DFT results

Formula & Symmetry & System & Method & Remark & Theoretical smallest direct gap [eV] \\
\hline
antifluorite rubidium oxide & - & (110) slab, 14.2 Å thick film & PBEsol & - & 1.016 \\
In$_2$Ga$_3$As$_3$Sb$_2$ & Cm, #8 & - & r2SCAN+D3(BJ)-ATM & doubtful: the gap is so narrow that the bands may be crossed or inverted & 0.070 \\
lead hexafluorozirconate & Cmme, #67 & (110) slab, 9.3 Å thick film & PBEsol & - & 5.271 \\
InGa3N2As2 & Cm & (010) surface, 7.2 Å film & HSE06 & - & 0.931 \\
Ge$_2$STe & P2$_1$/m, #11 & (010) slab, 10.0 Å thick film & HSE06 & - & 1.327 \\
KAuBr3 & C2/m & (100) surface, 21.5 Å film & r2SCAN & - & 0.785 \\
Sb$_4$S$_3$Te$_3$ & P2/m, #10 & isolated sheet, 1 monolayer & r2SCAN+D3(BJ) & - & 0.344 \\
BaAg$_2$HfSe$_4$ & I222, #23 & (001) slab, 8.5 Å thick film & HSE06 & - & 2.500 \\
InAl$_2$B$_2$As$_5$ & Cm, #8 & (010) slab, 5.6 Å thick film & PBEsol & - & 0.169 \\
Cu$_2$ZnSiSSe$_3$ & Cm, #8 & - & LDA & - & 0.495 \\
CuPS & Pnma, #62 & (010) slab, 5.3 Å thick film & HSE03 & - & 1.940 \\
Cd$_2$SnS$_2$Se & P3m1, #156 & (11-20) slab, 9.9 Å thick film & HISS & - & 1.383 \\